Calculated properties

formula  symmetry  method  result
cubic TiNbCl6  Fm-3m, cubic  PBEsol  density 2.716 g/cm³; mean distance to the nearest neighbour 2.371 Å; lattice constant a 9.526 Å; mean distance from the Ti site to its 6 nearest neighbours 2.367 Å
trigonal GeSc4Te7  P-3m1, trigonal  rev-vdW-DF2  density 5.434 g/cm³; mean distance to the nearest neighbour 2.888 Å; lattice constant a 4.128 Å; lattice constant c 23.72 Å; mean distance from the Sc site to its 6 nearest neighbours 2.942 Å